{"compound": "BaPtSi", "space_group": "P2₁3, #198", "method": "r2SCAN+rVV10", "bulk modulus B [GPa]": 84}
{"compound": "TaOF3", "space_group": "Immm", "method": "r2SCAN+rVV10", "bulk modulus B [GPa]": 86}
{"compound": "CsF₆InNi", "space_group": "F4̄3m, #216", "method": "r2SCAN+U", "bulk modulus B [GPa]": 84}
{"compound": "Li2BaEuSb2", "space_group": "P-3m1", "method": "r2SCAN+rVV10", "bulk modulus B [GPa]": 36}